DFT results

Compound, Space group, Functional, Remark, SbAuF6–BiAuF6 mixing energy (Fm-3m endmembers as reference) [meV/atom]
BiSb2Au3F18, "Immm, orthorhombic", r²SCAN, doubtful: it includes the strain energy of another functional's geometry, -26.66